Simulation summary

- thermal ALD of Ru on Ru(0001) from [RuCl2(CO)3]2, then chd, doses: 10 Pa for 2 s then 100 Pa for 10 s, with 5 s purges, chd: 1,3-cyclohexadiene: a mean-field microkinetic model on rev-vdW-DF2 (worse than guessing on published processes) (remark: this model missed its lab check; the model has no sink for the precursor's carbon, so any that stays limits growth; no growth of Ru; that may be false, as this functional puts deposition too far uphill) net Ru growth per cycle (100 °C) 0.00 atoms/nm², net Ru growth per cycle (200 °C) 0.00 atoms/nm²